Task: estimate the r²SCAN+rVV10 result for InTl3Br6 [P2_1/c].
Answer: E_f -1.0 eV/atom

Task: estimate the GGA-PBE result for bismuth vanadium tetraoxide [R3].
Answer: E_f -1.8 eV/atom

Q: What does GGA-PBE give for MoNb4C5 [I4/m]?
A: The E_f is -0.4 eV/atom.

Task: estimate the r²SCAN result for OsNiCd2O6 [P2_1/c].
Answer: E_f -1.2 eV/atom

Q: What does GGA-PBE give for GdRbSe2 [R-3m]?
A: The E_f is -1.8 eV/atom.

Task: estimate the r²SCAN result for TiNaO2 [Pmmn].
Answer: E_f -2.7 eV/atom

Q: What does r²SCAN+U give for rubidium ferrite [R-3m]?
A: The E_f is -1.6 eV/atom.

Q: What does r²SCAN+rVV10 give for lithium bisulfate [P1]?
A: The E_f is -1.6 eV/atom.
As measured, LiHSO4 (P21/c) has a formation enthalpy of -1143 kJ/mol.

Task: estimate the r²SCAN result for CrScB3 [Cmcm] (NSP calculation).
Answer: E_f -0.6 eV/atom

Task: estimate the GGA-PBE result for LiCr2F6 [P-31c].
Answer: E_f -2.6 eV/atom

Task: estimate the r²SCAN+U result for Na2NiFeO4 [Pc].
Answer: E_f -1.6 eV/atom

Task: estimate the r²SCAN result for Lu5Pt3B [P63/mcm].
Answer: E_f -0.9 eV/atom